According to r²SCAN, a 2D sheet of VPBr has a mean density of states in a window of roughly ±0.2 eV centred on E_F of 0.570 states/eV per atom, a spin polarisation near the Fermi level of -45.82 % and a max. atomic spin moment m_s of 0.450 Bohr magnetons.